Simulation summary

As measured, ZrSi (Pnma) has a formation enthalpy of -37 kcal/mol, or -0.802 eV/atom (FeB type, 298 K). Within PET-MAD-S 1.6 (machine-learned potential), α-ZrSi is found to have an energy of formation of -1.0 eV per atom.